Crystal & Symmetry & Functional & Remark & Energy relative to the composition-weighted average of SrLiSn and SrAuSn in their P-6m2 forms [meV atom⁻¹] \\
\hline
Sr3Li2AuSn3 & R32 & HSEsol+SOC & doubtful: it includes the strain energy of another functional's geometry & 11.96 \\